Computed values

complex of Br with a Si dangling bond (three Si neighbors) in the vicinity of the Si(001)/HfO2 interface, 0.6 Å into the Si from interface 1, the upper (001) face of Si against HfO2 | hybrid DFT (HSE06) (remark: one site in one model; the site was built around H, so may be tight; a lower structure may be missing; not checked against measurements) | energy change on passivation, with atoms exchanged with Br2 molecules and the Fermi level at the centre of the silicon band gap (negative if energy is released): -1.04 eV | HBr passivation energy E_pass with 1/2 H2 evolved (EF = Ev + Eg/2 of Si, exothermic if negative): -0.49 eV